amorphous SiO2 surface with an OH density of 4.1 nm⁻², Mo(C6H6)2 adsorbed, lateral cell area: 1.45 nm² / transition-state theory on HSE06-D3(BJ)//r2SCAN+rVV10 (remark: not checked against measurements; a structure isn't fully relaxed; one patch of a glass that a learned potential made; the slab has a lower form) / Arrhenius activation energy of molecular desorption (250 °C) 0.99 eV / log10 of the rate constant of molecular desorption in s⁻¹ (150 °C) 4.9 / log10 of the rate constant of molecular desorption in s⁻¹ (250 °C) 7.2 / log10 of the rate constant of molecular desorption in s⁻¹ (350 °C) 8.7 / log10 of the rate constant of molecular desorption in s⁻¹ (450 °C) 9.8
a-Si3N4 slab terminated by NH2 (4.3 nm⁻²) and NH (4.3 nm⁻²), tricarbonyl(trimethylenemethane)ruthenium adsorbed on a full inhibitor layer of dichlorodimethylsilane (bound by SiMe2Cl2 + H* → SiC2H6Cl* + HCl; 2.6 per nm²), less one molecule per cell,, lateral cell area: 1.16 nm² / transition-state theory on ωB97M-V//r2SCAN+rVV10 (remark: not checked against measurements; one patch of a glass that a learned potential made; the slab has a lower form; with estimated vibrations) / Arrhenius activation energy of molecular desorption (250 °C) 0.54 eV / log10 of the rate constant of molecular desorption in s⁻¹ (150 °C) 11.1 / log10 of the rate constant of molecular desorption in s⁻¹ (250 °C) 12.4
clean ruthenium (0001) surface, MoO2Cl2 adsorbed on a full inhibitor layer of (dimethylamino)trimethylsilane (bound by SiMe3(NMe2) → SiC5H14N* + ½ H2; 1.9 per nm²), less one molecule per cell,, lateral cell area: 1.57 nm² / transition-state theory on r2SCAN+rVV10 (remark: not checked against measurements; with estimated vibrations) / Arrhenius activation energy of molecular desorption (400 °C) 3.47 eV / log10 of the prefactor of molecular desorption in s⁻¹ (400 °C) 17.4 / log10 of the rate constant of molecular desorption in s⁻¹ (250 °C) -16.1 / log10 of the rate constant of molecular desorption in s⁻¹ (400 °C) -8.6 / log10 of the rate constant of molecular desorption in s⁻¹ (550 °C) -3.9
amorphous Al2O3 with 7.2 OH per nm², Mo(CO)6 adsorbed on a full inhibitor layer of CF3COOH (bound by CF3COOH + OH* → C2O2F3* + H2O; 3.6 per nm²), less one molecule per cell,, 1.11 nm² cell / transition-state theory on rev-vdW-DF2//r2SCAN+rVV10 (remark: not checked against measurements; one patch of a glass that a learned potential made; the slab has a lower form; with estimated vibrations) / Arrhenius activation energy of molecular desorption (250 °C) 0.73 eV / log10 of the rate constant of molecular desorption in s⁻¹ (150 °C) 8.0 / log10 of the rate constant of molecular desorption in s⁻¹ (250 °C) 9.7 / log10 of the rate constant of molecular desorption in s⁻¹ (350 °C) 10.8
clean tungsten (110) surface, tetrakis(dimethylamido)hafnium adsorbed on a full inhibitor layer of butanal (bound by butanal → C4H7O* + ½ H2; 4.0 per nm²), less one molecule per cell,, lateral cell area: 1.48 nm² / transition-state theory on r2SCAN+rVV10 (remark: not checked against measurements; with estimated vibrations) / Arrhenius activation energy of molecular desorption (250 °C) 1.07 eV / log10 of the prefactor of molecular desorption in s⁻¹ (250 °C) 19.1 / log10 of the rate constant of molecular desorption in s⁻¹ (150 °C) 6.4 / log10 of the rate constant of molecular desorption in s⁻¹ (250 °C) 8.8 / log10 of the rate constant of molecular desorption in s⁻¹ (350 °C) 10.5
amorphous HfO2 surface with an OH density of 6.7 nm⁻², H2O adsorbed on a full inhibitor layer of hexanethiol (bound by HexSH + OH* → C6H13S* + H2O; 4.2 per nm²), lateral cell area: 1.19 nm² / transition-state theory on HSE06-D3(BJ)//r2SCAN+rVV10 (remark: r2SCAN+rVV10 missed its lab check on layers' densities and losses; one patch of a glass that a learned potential made) / Arrhenius activation energy of molecular desorption (250 °C) 0.51 eV / log10 of the rate constant of molecular desorption in s⁻¹ (150 °C) 9.9 / log10 of the rate constant of molecular desorption in s⁻¹ (250 °C) 11.1 / log10 of the rate constant of molecular desorption in s⁻¹ (350 °C) 11.9 / log10 of the rate constant of molecular desorption in s⁻¹ (450 °C) 12.4